Computed values

crystal & case & method & remark & result \\
\hline
OH-covered a-InGaZnO₄ with 6.9 OH sites per nm² & reaction O-SiMe2(NMe2)* + H2O → O-SiMe2(OH)* + HNMe2 (co-reactant's ligand exchange; following O-H* + SiMe2(NMe2)2 → O-SiMe2(NMe2)* + HNMe2; the grafted Si is bonded to one O of the surface), 1.16 nm² surface cell & RPBE//r2SCAN+rVV10 & not checked against measurements; one patch of a glass that a learned potential made & reactant adsorption energy (negative if bound) -0.23 eV; ΔE_rxn (separated reactants → separated products) -0.67 eV; ΔE_rxn (separated reactants → separated products, best site found) -0.71 eV \\
β-phase Si₃N₄ (0001) surface functionalized with fluorine at 6.0 atoms/nm² and NH at 6.0 groups/nm² & etch step (*N)2(*NH)SiF + CF4(g) → (*N)2SiF2 + *NH(CF3) (CF4 breaking the Si-N back bond (to *NH)), 1.50 nm² supercell & rev-vdW-DF2//r2SCAN+rVV10 & not checked against measurements & reactant adsorption energy (negative if bound) -0.20 eV; product energy relative to the separated reactants 2.74 eV; ΔE_rxn (separated reactants → product, best site found) 2.45 eV \\
bare Si(100) surface with buckled (asymmetric) dimers ordered p(2×2) & reaction CoCp2 → Co(C5H5)* + C5H5* (dissociative adsorption), surface cell area 1.18 nm² & RPBE//r2SCAN+rVV10 & not checked against measurements & adsorption energy before reaction (negative if bound) -0.90 eV; reaction energy ΔE, separated reactants → product, at the most favorable site found -1.42 eV \\
unpassivated, adsorbate-free Ge(001) surface, 2×1 & reaction Sb(CH3)3(g) → Sb(CH3)2* + CH3* (dissociative adsorption; the two halves go to facing atoms of two dimer rows) at whichever two nearby dimer atoms give the lowest path (bare Ge and bare Ge), surface cell area 2.56 nm² & r2SCAN+rVV10 & not checked against measurements & adsorption energy before reaction (negative if bound) -1.50 eV; reaction energy from separated reactants to product -1.79 eV; reaction energy ΔE, separated reactants → product, at the most favorable site found -2.33 eV \\
Si0.5Ge0.5(100)-(2×1), with one Cl on each dimer atom & etch step (*Ge)2SiCl2 + Cl(g) → (*Ge)SiCl3 + *Ge• (Cl• breaking the Si-Ge back bond, from the Si side; once the site has reacted with 1 Cl2), at a site where one Si atom starts bonded to Cl at 2.03, Cl at 2.09, Ge at 2.37, Ge at 2.43 Å, 1.22 nm² cell & HSE06-D3(BJ)//r2SCAN+rVV10 with a ωB97M-V cluster correction & not checked against measurements; includes the strain of a crowded layer; one random arrangement of the alloy; without the halogen atom's spin-orbit coupling & adsorption energy before reaction (negative if bound) -0.11 eV \\
clean (110)-oriented AlSb surface & reaction Si2H6(g) → SiH3* + SiH3* (dissociative adsorption; SiH3 goes to the Sb atom and SiH3 to the Al atom) at two bonded surface atoms (bare Al and bare Sb), surface cell area 1.61 nm² & ωB97M-V//r2SCAN+rVV10 & not checked against measurements & adsorption energy before reaction (negative if bound) -0.76 eV; reaction energy from separated reactants to product -0.96 eV \\
α-cristobalite SiO2(101) with 4.9 single silanols per nm² & reaction O-H* + Ni(dmap)2 → O-Ni(dmap)* + Hdmap (first ligand exchange; dmap = 1-dimethylamino-2-propoxo), 1.63 nm² cell & HSE06-D3(BJ)//r2SCAN+rVV10 & not checked against measurements & adsorption energy before reaction (negative if bound) -1.85 eV; ΔE_rxn from the separated reactants to the separated products -0.50 eV; reaction energy ΔE, separated reactants → separated products, at the most favorable site found -0.71 eV; E_rxn with the gaseous product still adsorbed, relative to the separated reactants -1.91 eV; ΔE_des of the gaseous product 1.42 eV \\
clean anatase TiO₂(101) & reaction Sn(NMe2)4 → Sn(NMe2)3* + NMe2* (dissociative adsorption), 1.16 nm² surface cell & RPBE//r2SCAN+rVV10 & not checked against measurements & reactant adsorption energy (negative if bound) 1.32 eV; reaction energy ΔE (separated reactants → product) 0.85 eV; reaction energy from separated reactants to product at the most stable site found 0.49 eV \\